Calculations on Sr2Y2Au2Se3S3 in Pm with PET-OMAD-S (machine-learned potential) yield an atomic volume of 24.3 A^3/atom. Calculations on a (111)-oriented Ca2Rh6B surface in Fm-3m (4.7 Å film) with BEEF-vdW yield a vacuum work function of 3.84 eV. Calculations on a neutral Mg vacancy in MgSc2Zn in P4mm (32-atom cell) with r2SCAN yield a mean radial displacement of the defect's first coordination shell (positive outward) of -0.037 Å and a maximum atomic displacement in the host lattice of 0.207 Å. With N12, we obtain for scandium at the titanium position (Sc_Ti) in TiV2MoO6 in R3 (1 in 4) (remark: doubtful: the moment doesn't fit the electron count, so bands are partly filled on this k-mesh) a total magnetic moment per cell of 7.539 μB and a maximum local spin moment of 1.530 μB. Calculations on a (100)-oriented ZrFe4Si2 surface in P42/mnm (6.8 Å film) with r2SCAN (remark: doubtful) yield a surface formation energy of 2.30 J/m². Calculations on Si8C6SnGe in Pm with r2SCAN yield an atomic volume of 12.7 A^3/atom. With HSE06, we obtain for YAuAgGa in Imm2 a theoretical Eg of 0.00 eV. With HSE06, we obtain for a (11-20)-oriented Pt2CuZn surface in R-3m (5.5 Å film) a D(E) averaged from about 0.2 eV below to about 0.2 eV above EF of 0.272 states/eV per atom. With r2SCAN, we obtain for germanium at the arsenic position (Ge_As) (next to 2 B) in InGaBAs3 in Imm2 (1 in 15) a unit-cell parameter a of 3.790 Å, a unit-cell edge length b of 3.854 Å, a unit-cell edge length c of 17.36 Å, an average bond length at the dopant site (2 nearest neighbors) of 2.181 Å and a ΔV_atom/V_atom of -0.265 %. With HSE06, we obtain for a neutral ruthenium antisite on the indium site (Ru_In) (14-fold site) in YRuIn3 in Pm-3m (30-atom cell) a D(E) averaged from about 0.4 eV below to about 0.4 eV above EF of 0.470 states/eV per atom. With HSE06, we obtain for the (110) surface of Zr5NiZn4 in P4/mmm (9.2 Å film) a vacuum work function of 4.09 eV. Calculations on a neutral zinc vacancy (V_Zn) (site 1 of 4) in Mg3Zn4S2Se5 in R3m (42-atom cell, from the pure elements) with SOGGA11 (remark: doubtful: it includes the strain energy of another functional's geometry) yield a defect formation energy of 3.59 eV. With PBEsol, we obtain for Zr4Ta3Nb4VN4 in I4mm an enthalpy of formation of -0.93 eV atom⁻¹. With LDA (VWN), we obtain for Hf2NbC3 in I4/mmm a D(E) averaged from about 0.2 eV below to about 0.2 eV above EF of 0.249 states/eV per atom. With rev-vdW-DF2, we obtain for a neutral aluminum antisite on the platinum site (Al_Pt) in Rh2PtAl in I-4m2 (32-atom cell) a D(E) averaged from about 0.4 eV below to about 0.4 eV above EF of 0.920 states/eV per atom. With r2SCAN, we obtain for Y8GaTe4S3 in R-3m a D(E) averaged from about 0.4 eV below to about 0.4 eV above EF of 0.362 states/eV per atom. With r2SCAN, we obtain for Cs2MoCl4Br2 in I4/mmm a unit-cell parameter a of 7.439 Å and a unit-cell edge length c of 10.71 Å. With PBEsol, we obtain for Ag4AlGa3Te8 in Cm an atomic volume of 30.2 A^3/atom. Calculations on PdTeSe in P21/m with PBEsol yield an atomic volume of 21.5 A^3/atom. Calculations on Na3Sr3P2Sb in P31m with HSE06 yield a theoretical width of the largest electronic gap close to EF of 1.524 eV and a theoretical HOMO-LUMO gap of 1.524 eV. Calculations on calcium at the lutetium position (Ca_Lu) in scheelite-type LuVO4 in I41/a (1 in 4) with r2SCAN+D3(BJ) yield a total magnetic moment per cell of 1 μB and a maximum local spin moment of 0.120 μB. Calculations on an isolated sheet of RhPoAt in C2/m (2 layers) with rVV10 yield an electron affinity of 4.34 eV. Calculations on a (001)-oriented Ti3Nb2C2N3 surface in I4/mmm (10.8 Å film) with PET-OMAD-S (machine-learned potential) yield a surface formation energy of 2.17 J/m². In experiments on TlIO3 (R3m), a = 6.346, c = 7.923 Å (trigonal). With r2SCAN, we obtain for TlIO3 in R3m a unit-cell parameter a of 6.310 Å and a unit-cell edge length c of 8.068 Å.